First-principles data

PBE+D3(BJ) gives ScSbSe2Te (No. 160) a theoretical minimum vertical band gap of 1.168 eV. DFT (PBEsol) predicts that ordered Sn0.5Ge0.25Si0.25O2 (No. 65) (-2.4% uniaxial deformation along [001]) has a theoretical minimum vertical band gap of 1.540 eV.